Calculated properties

According to rSCAN, Ti4AlSi3 (space group I4/mmm) has an electronic density of states near the Fermi level (within about 0.4 eV) of 0.576 states/eV per atom.
At the DFT-PBE level, an arsenic-on-germanium substitution in HfGe (space group No. 164) (5.56% As) shows an electronic density of states near the Fermi level (within about 0.4 eV) of 0.660 states/eV per atom.
According to DFT-PBEsol, Sb substituting for Mo in MoC (space group P63/mmc) (1 in 18) has an electronic density of states near the Fermi level (within about 0.4 eV) of 0.338 states/eV per atom.
At the DFT-PBE level, a cobalt-on-nickel substitution in NiAl (space group No. 166) (1 in 16) shows an electronic density of states near the Fermi level (within about 0.4 eV) of 0.553 states/eV per atom.
According to GFN1-xTB (tight binding), Sb substituting for S (site 4 of 4) in NbW2MoS8 (space group P-6m2) (12.5% Sb) (remark: doubtful: it relaxed to a cell whose proportions differ from the given one's by over 8%) has an electronic density of states near the Fermi level (within about 0.4 eV) of 0.332 states/eV per atom.
According to DFT-PBE, a copper-on-cobalt substitution (site 2 of 2) in Co2PtPdSi2 (space group No. 115) (12.5% Cu) has an electronic density of states near the Fermi level (within about 0.4 eV) of 0.418 states/eV per atom.
At the DFT (LDA) level, Ti2NbN3 (space group No. 47) shows an electronic density of states near the Fermi level (within about 0.4 eV) of 0.441 states/eV per atom.
At the DFT-PBEsol level, ZrCuSi2 (space group P4/nmm) shows an electronic density of states near the Fermi level (within about 0.4 eV) of 0.346 states/eV per atom.